Computed values

SnPb3STeSe2 (Pmm2) by r2SCAN meta-GGA → enthalpy of mixing ΔH_mix from the Pmm2 end members SnPb3STe3 and SnPb3SSe3 12.34 meV atom⁻¹